When CH on the Si/Ti-terminated C54 TiSi2(131) surface (a < b < c setting) is calculated with rev-vdW-DF2, the closest C(ads)–Si(surf) contact is 1.85 Å, the closest C(ads)–Ti(surf) contact is 2.32 Å and the C–H bond length in the adsorbate is 1.10 Å.